Calculated properties

We ran HSE06 on r²SCAN geometries on an O atom (bonded to 2 In and 2 Zn; 2.75 Å from the defect) at an O vacancy holding one H (charge +1; as H on metal; the missing O was bonded to 2 In and 2 Zn; nearest metals In at 1.9 Å, Zn at 2.0 Å, Zn at 2.4 Å, In at 2.6 Å and Ga at 3.5 Å) in amorphous 5:1:3 indium-gallium-zinc oxide (remark: such values missed their lab check; a learned potential made the glass) and found that its ¹⁷O QCC (C_Q) is 2.66 MHz.
When the N interstitial adjacent to a vacancy on the Al sublattice in Al2 Lu1 [Fd3̄m] is calculated with r²SCAN + defect scattering theory (remark: not checked against measurements), the dρ_0/dc (c → 0) is 46.0 μΩ cm per at.%.
When N incorporated on the O sublattice adjacent to a vacancy on the O sublattice in ferroelectric orthorhombic hafnium(IV) oxide (charge +3, at a 3-fold site of O, C1 symmetry, local vibrational mode: the only one, mainly a stretch of O-N) is calculated with r²SCAN (remark: its lab check passed, but had no case like this; may lie within the host's longitudinal optical band), the isotopic shift in harmonic frequency on replacing the defect's ¹⁴N with ¹⁵N is -14.2 cm⁻¹ and the harmonic isotopic shift on replacing ¹⁶O with ¹⁸O at a site 1.52 Å from the defect's N is -16.7 cm⁻¹.
When the gas-phase ligand exchange Ti(CH3)2Br2 + Al(CH3)3 → Ti(CH3)3Br + Al(CH3)2Br is calculated with collision-limit rate theory on ωB97M-V//ωB97X-D3(BJ) (remark: not checked against measurements; no saddle was found, and the real rate may be far lower), the upper bound on log10 k_HPL at 100 °C (k in cm³/molecule/s) is -10.9, the upper bound on log10 k_HPL at 200 °C (k in cm³/molecule/s) is -10.4, the upper bound on log10 k_HPL at 300 °C (k in cm³/molecule/s) is -10.1 and the upper bound on log10 k_HPL at 400 °C (k in cm³/molecule/s) is -9.9.
When Tc incorporated on the Si sublattice in zincblende SiGe (an ordered alloy, in its lowest form at each charge) is calculated with HSE06 (remark: not checked against measurements), the relaxation volume (charge state +1, electron reservoir at the VBM) is 4.6 Å3, the relaxation volume of the defect with charge +1, electron chemical potential at the CBM is 1.8 Å3, the biaxial strain coefficient of the formation energy ((001) plane, tensile strain positive) in charge state +1, Fermi energy at the valence-band maximum is -31 meV/% and the strain coefficient of the formation energy for uniaxial stress along [110], tension positive, charge state q = +1, E_F = VBM is -15 meV/%.
We ran optB88-vdW//rev-vdW-DF2 on NH* → H* + N* on NH-precovered Ru(101̄5) (8.9 NH/nm²) (1.35 nm² cell) (remark: the same calculation in rev-vdW-DF2 missed its lab check on clean surfaces' barriers; the layer rearranges into a higher form than its reference, and a lower one may exist) and found that its reaction barrier measured from the adsorbed reactant is 0.95 eV, its reverse E_a relative to isolated adsorbed products is 0.91 eV and its transition-state destabilization relative to the clean surface, both energies referenced to the gas (positive = less stable) is 0.83 eV.
When CH3OH adsorbed on Rh(211) precovered with 1.7 (EtCp) per nm² (1.78 nm² cell) is calculated with RPBE//rev-vdW-DF2 (remark: the same calculation in rev-vdW-DF2 missed its lab check on clean surfaces; the clean surface's cell may differ in width), the adsorption energy penalty vs. the clean surface (positive = weaker binding) is 0.18 eV.
We ran r²SCAN ΔSCF on HSE06 geometries on a Ga atom (bonded to 1 H at 1.75 Å and 3 O at 1.79 to 1.83 Å; bonded to the added H; 0.5 Å into the β-Ga2O3 from the interface) at an O vacancy with added 2 H (charge +2; 2.4 Å into the β-Ga2O3 from the interface) in a stack of amorphous Al₂O₃ layer on beta-Ga₂O₃(2̄01) (remark: atoms' shifts narrowly missed their lab check; one small model of the interface; the glass has partly ordered) and found that its Ga 2p chemical shift relative to the same atom in the absence of the defect is 0.97 eV.
We ran DD-PBE0 on HSE06 geometries on Se on Si's site next to interstitial F in diamond cubic Si [Fd-3m] (charge 0, spin 1/2, about Cs symmetry, nucleus: Si with 4 Si at 2.36 to 2.37 Å, 5.83 Å from the atom with the most spin, mean of 6 alike) (remark: probably depends on the cell's size; sensitive to the k-mesh) and found that its atomic spin population (Voronoi partitioning) is 0.006 electrons.
We ran RPBE//rev-vdW-DF2 on the reaction Al(CH3)2Cl* → Al(CH3)2* + Cl* on Al-terminated θ-CuAl2(001) precovered with 2.2 hfac per nm² (1.83 nm² cell, hfac: hexafluoroacetylacetonate) (remark: the layer rearranges into a lower form than its reference; the layer has a lower arrangement that the search missed; the surface itself rearranges; counts from the reactant's rearranged layer; the top may be too high, as its layer is in a higher form than the reactant's; the search may have missed a lower arrangement of the layer; the reactant is unbound in this method, so this means little) and found that its reaction barrier measured from the adsorbed reactant is 0.81 eV.
When an As vacancy near the interface of Al2O3 on As-terminated GaAs(001) (0.7 Å into the GaAs from interface 1, the upper As-terminated (001) face of GaAs against Al2O3, at a site bonded to 2 Al + 2 Ga) is calculated with HSE06 (remark: one site in one model; the defect moves or rebonds away from this site), the net spin moment of the cell at charge -1 is 0.00 μB and the minimum Ga–Ga distance across the vacancy (q = -1) is 2.43 angstrom.
When He trapped at a vacancy of Hf in HfN [Fm-3m] (He next to 6 N, including the vacancy's formation, He taken from He gas, removed Hf referred to the pure element) is calculated with RPBE on rescaled r²SCAN geometries (remark: not checked against measurements), the E_sol (no ZPE) is 2.01 eV and the solution energy including r2SCAN zero-point energy is 2.10 eV.
When near-surface N out-diffusion in Nb(110) (1.6 N atoms/nm², from its most stable site 2.15 to 4.3 Å deep to that up to 2.15 Å deep) is calculated with r²SCAN+rVV10 + harmonic transition-state theory on rescaled rev-vdW-DF2 geometries and vibrations (remark: the same calculation in rev-vdW-DF2 missed its lab check), the decadic logarithm of the 200 °C rate coefficient in s⁻¹ is -7.8, the decadic logarithm of the 300 °C rate coefficient in s⁻¹ is -4.1 and the decadic logarithm of the 400 °C rate coefficient in s⁻¹ is -1.6.
When the 1st intermediate of Mo-O cleavage by aq. HF₂⁻ (MoO₂(OH)-OMoO₂OH, cluster model for MoO₃) (1 further explicit water, etchant at 1 mol/L, a path on which the metal first binds the new group; at this point: with the bond whole and a new group other than water on the metal) is calculated with B3LYP-D4/C-PCM, the Mo-O bond distance (bond to the leaving group) is 1.907 angstrom, the Mo–F distance to the incoming group is 1.926 angstrom and the entering group–reaction centre–leaving group bond angle is 150 °.
When interstitial Ge near the interface of HfO2/SiO2 on Si0.75Ge0.25(001) strained to Si (1.4 Å into the amorphous SiO2 from interface 4, the lower (001) face of Si0.75Ge0.25 against SiO2, bonded to 3 O at charge +2, bonded to 1 H + 1 O + 2 Si at charge 0) is calculated with HSE06 (remark: one site in one model; its depth differs with its charge), the net spin moment of the cell at charge +1 is 1 μB, the distance from the Ge atom to its nearest bonded neighbor, Si, in the +1 charge state is 2.640 angstrom, the Q(Ge) from IAO analysis, charge state +1 is 0.16 e and the largest atomic Hirshfeld spin population, on Ge, charge state +1 is 0.46 μB.
We ran harmonic transition-state theory on RPBE//rev-vdW-DF2 on the conversion of one adsorbed N₂H₄ to 2 adsorbed NH₂ species on the molybdenum (321) surface precovered by (CH₃)₃CN at an areal density of 3.0 per nm² (1.67 nm² cell) (remark: the layer has a lower arrangement that the search missed; the layer rearranges into a higher form than its reference, and a lower one may exist; the search may have missed a lower arrangement of the layer; any barrier to entering the layer is left out) and found that its log10(reaction probability per collision from the gas) at 300 °C, site blocking by the layer ignored is -3.1.
We ran PBEsol on HSE06 geometries on Pt on Ga's site in wurtzite GaN [P63mc] (charge +1, spin 1, about Cs symmetry, nucleus: Ga with 4 N at 1.93 to 1.96 Å, 3.18 Å from the atom with the most spin, mean of 2 alike) (remark: the ground state is unsure) and found that its ⁶⁹Ga quadrupolar coupling constant C_Q is 9.52 MHz and its atomic spin population (Voronoi partitioning) is 0.013 electrons.
We ran PBE0-D3(BJ)/SMD//B3LYP-D4 on aqueous-phase scission of the cadmium–tellurium bond in Cd(OH)(H₂O)₂-TeH (a molecular model for CdTe) by the OH⁻ ion (3 further explicit waters, etchant at 1 mol/L, hydrolysis) (remark: this method missed its lab check; a structure keeps a stray imaginary mode; includes the metal's uptake of water; the metal may hold too few waters) and found that its Gibbs free energy of association of the separated reactants into the reactant complex at 25 °C is -21.1 kJ mol⁻¹, its Gibbs free energy of activation for Cd–Te bond cleavage at 25 °C relative to the separated reactants is 37.3 kJ mol⁻¹ and its G(product complex) − G(separated reactants) at 25 °C is 31.7 kJ mol⁻¹.
When interstitial O near the interface of amorphous HfO2 on monolayer WSe2 (6.8 Å into the amorphous HfO2 from interface 2, bonded to 2 Hf + 1 O at charge 0, bonded to 3 Hf at charge -2) is calculated with HISS (remark: one site in one model; shallow levels aren't counted; its depth differs with its charge), the most stable charge state from VBM to CBM of ML WSe₂ is -2 e.
We ran HSE06 on B incorporated on the Mg sublattice adjacent to Ga incorporated on the Mg sublattice in MgO (magnesium monoxide) [Fm3̄m] (charge +1, spin 1/2, about Cs symmetry, nucleus: O with 1 Ga at 1.96 Å and 4 Mg at 1.99 to 2.12 Å, 2.76 Å from the atom with the most spin, mean of 2 alike) (remark: this charge is never the stable one) and found that its ¹⁷O HFC principal value A_ii (lowest in magnitude) is -41.9 MHz, its principal component of A(¹⁷O) with the second-largest magnitude is -41.9 MHz, its ¹⁷O HFC principal value A_ii (greatest in magnitude) is -55.6 MHz and its core spin-polarisation contribution to A_iso(¹⁷O) is 2.75 MHz.
We ran r²SCAN on HSE06 geometries on La on Al's site next to Mg on Al's site in α-Al2O3 [R-3c] (charge 0, spin 1/2, about C1 symmetry, nucleus: Al with 6 O at 1.85 to 1.97 Å, 1.86 Å from the atom with the most spin) (remark: the isotropic part lacks core polarization) and found that its a_iso(²⁷Al) is -10.8 MHz and its ²⁷Al anisotropic hyperfine constant b (A∥ = a + 2b) is 0.62 MHz.
When interstitial H in amorphous In-Zn oxide (In:Zn = 2:1) (168-atom sample no. 8) is calculated with HSE06 + transition-state theory with r²SCAN prefactors (remark: a learned potential made the glass; the activation energy is too high, to judge by measurements; corrected for the glass's own relaxation), the log10 D_0 (cm²/s), q = +1, 100–400 °C is -1.0.
When one impact of a neutral 50 eV Ar atom on uncovered TiN(100) substrate (incident along the normal, aimed at a point 0.1 Å from the highest atom, which is N, on a line that passes 0.10 Å from N at the top and 0.10 Å from Ti 2.2 Å below the top, slab at 0 K, depths below the host's highest atom, negative above it) is calculated with r²SCAN molecular dynamics (remark: one trajectory, not a mean), the kinetic energy of the projectile at t = 0.8 fs is 50.02 eV, the kinetic energy of the projectile at t = 5 fs is 49.86 eV, the kinetic energy of the projectile at t = 9.2 fs is 48.67 eV, the kinetic energy of the projectile at t = 13.5 fs is 42.12 eV, the kinetic energy of the projectile at t = 18.4 fs is 28.53 eV and the kinetic energy of the projectile at t = 20.7 fs is 20.45 eV.
We ran PBE0-D3(BJ)/SMD//B3LYP-D4 on aqueous-phase scission of the silicon–oxygen bond in SiH₂(GeH₃)-OH (a molecular model for SiGe) by the HF₂⁻ ion (3 further explicit waters, etchant at 1 mol/L, associative path) (remark: this method missed its lab check; the change with temperature is unreliable; rough, as its top isn't a saddle) and found that its log10 of the reaction rate per bond in 1/s from the Eyring equation at 80 °C with 1 M etchant is 3.9.